Computed values

centrosymmetric tetragonal P42/nmc Hf0.5Zr0.5O2 with S on 6.25% of the anion positions, unstressed, disorder represented by a single Hf16Zr16O60S4 quasirandom cell
functional: DFT-LDA
remark: not checked against measurements; the tetragonal cell is distorted, and is tetragonal only on average
longest pseudocubic lattice constant: 5.196 Å

Ca-doped monoclinic HfO2 (P21/c) with Ca on 6.25% of cation sites and charge-compensating vacancies on 3.12% of O sites, -2% biaxial strain relative to the polar phase's (001) plane, lowest-energy orientation for this phase, one Hf30Ca2O62 SQS cell
functional: r2SCAN meta-GGA
remark: not checked against measurements
longest pseudocubic lattice constant: 5.390 Å